Calculations on W on Hf's site next to interstitial O in monoclinic HfO2 (P21/c) (charge -1, spin 1/2, about C1 symmetry, nucleus: Hf with 8 O at 2.06 to 2.44 Å, 3.4 Å from the atom with the most spin) with HSE06 yield a local spin population from Voronoi analysis of 0.004 electrons, a net s-electron spin within the atom's projector augmented-wave sphere of 0.001 electrons and an integrated d spin density inside the atomic PAW sphere of 0.003 electrons.

Calculations on Si-site Pt in 3C-SiC (F$\bar{4}$3m, #216) (3C polytype, charge +1, spin 1/2, about C1 symmetry, nucleus: Pt with 4 C at 2.01 to 2.03 Å, part of the defect and with the most spin) with DD-PBE0 on HSE06 geometries yield a local spin population from Voronoi analysis of 0.275 electrons.